First-principles data

With r2SCAN+rVV10, we obtain for triclinic Cd3 Sn1 Te5 in P1, no. 1 a bulk elastic modulus of 29 GPa.